hybrid DFT (HSE06) predicts that a 2D slab of PdF4 has a conduction band minimum below the vacuum level of 9.9 eV.
DFT (PBEsol) gives the (100) surface of Rb3AuSn4 (space group Pmmn) (7.1 Å film) a conduction band minimum below the vacuum level of 2.1 eV.
HSE03 gives a 2D slab of monoclinic InSbSe (space group Cm) (number of layers: 1) (remark: doubtful) a conduction band minimum below the vacuum level of 3.7 eV.
HISS+SOC predicts that the (110) surface of ReSeTe (space group F-43m) (9.0 Å film) has a conduction band minimum below the vacuum level of 5.1 eV.